When Li6NCl3 (space group P-3m1) is calculated with MACE-MPA-0 (machine-learned potential), the formation energy per atom is -1.3 eV per atom.
When Cd<sub>4</sub>Cu<sub>4</sub>As<sub>3</sub>P (space group I4mm, No. 107) (at the lattice parameters of Mg<sub>4</sub>Cu<sub>4</sub>As<sub>3</sub>P) is calculated with r2SCAN, the density of states within about 0.4 eV of the Fermi energy is 0.230 states/eV per atom.